DFT results

We ran PET-OMat-S (machine-learned potential) on CuHfNiRh in Pmmm (biaxial ε_∥ = -1.6%, (001) plane) and found that its mean atomic volume is 14 A^3/atom.
When Al2B3N5 in Imm2 (external pressure of 9 GPa) is calculated with PET-OMat-S+D3(BJ) (machine-learned potential), the mean atomic volume is 7 A^3/atom.
We ran r2SCAN on Li3Sn in Fm-3m (external pressure of 3 GPa) and found that its mean atomic volume is 16 A^3/atom.
We ran HSE06 on GeO6SiSn in P312 (biaxial ε_∥ = -1.5%, (0001) plane) and found that its mean atomic volume is 9 A^3/atom.
We ran r2SCAN on NaCuC2 in P4/mmm (-2% biaxial strain in the (110) plane) and found that its mean atomic volume is 16 A^3/atom.
When FeGaSi in F-43m is calculated with r2SCAN-L (remark: doubtful: a missing or small moment may come from starting with too little spin, or none), the mean atomic volume is 14 A^3/atom.
When MgHg3S2Te2 in R3m is calculated with PBEsol, the mean atomic volume is 29 A^3/atom.
We ran PET-MAD-S 1.6 (machine-learned potential) on CdPSeTl in R3m and found that its mean atomic volume is 28 A^3/atom.
When Li7NaO4 in Imm2 is calculated with HSE06, the mean atomic volume is 10 A^3/atom.
When C4Ta3W in Amm2 is calculated with r2SCAN+SOC, the mean atomic volume is 14 A^3/atom.
We ran PBEsol on Au3PS4 in Pmn21 (remark: doubtful: it relaxed to a cell whose proportions differ from the given one's by over 8%) and found that its mean atomic volume is 22 A^3/atom.
We ran BEEF-vdW on Ta2RhAu in P4/mmm and found that its mean atomic volume is 17 A^3/atom.
When NiSnO2 in P63/mmc is calculated with HSE06 (remark: not the ground state), the mean atomic volume is 13 A^3/atom.
When Br3ClGe2Sc4 in Cm is calculated with r2SCAN+D3(BJ), the mean atomic volume is 24 A^3/atom.
When MgYScHfO6 in R3 is calculated with MACE-MPA-0+D3(BJ) (machine-learned potential), the mean atomic volume is 12 A^3/atom.
We ran OFR2 on Cu2Ga2Zr in I4/mmm and found that its mean atomic volume is 15 A^3/atom.